r2SCAN+rVV10 predicts that an isolated sheet of Nb2S3Te (+1.6% uniaxial strain along a shortest lattice vector, other dimensions held) (remark: doubtful) has a WF of 5.97 eV. optB88-vdW gives an isolated sheet of MoReS4 (+3% biaxial strain in its plane) a WF of 4.64 eV.